Calculated properties

[r²SCAN] orthorhombic lanthanum magnesium scandium oxide (LaMg2ScO5) (space group #63): calculated electronic band gap = 3.83 eV
[AMSET (on r2SCAN's bands)] orthorhombic cesium copper sulfide (CsCuS) (space group #63), light: 450, lifetime: 1, gap: HSE06, bands: semilocal: μn in the cell = 20.9 cm² V⁻¹ s⁻¹, hole drift mobility in the PV cell = 7.2 cm² V⁻¹ s⁻¹
[r2SCAN+U] monoclinic niobium vanadium oxide (NbV2O6) (space group #9): max. atomic moment = 1.38 Bohr magnetons, μ0M = 0.33 T, E(lowest non-FM order) − E(FM) = 6 meV per magnetic atom
[r2SCAN+rVV10] monoclinic tantalum niobium selenide (TaNb2Se5) (space group #11): formation energy = -1.01 eV/atom
[derived from the RPA on the volume (on r2SCAN's orbitals)] trigonal platinum aluminum oxide (Pt3AlO2) (space group #164): density (RPA) = 14.69 g/cm^3
[r²SCAN] rhombohedral strontium oxide (SrO2) (space group #148): magnetic moment = 0.00 μ_B/atom
[HSE] Al(N3)3 (space group R-3m): calculated smallest direct gap = 4.36 eV
[r2SCAN+rVV10] Ge2TeS6 (space group P21): formation energy = -0.22 eV/atom